MACE-MPA-0 (machine-learned potential) run on trigonal ordered Ta0.5Nb0.5N (P3m1) finished: volume = 12.8 Å³ per atom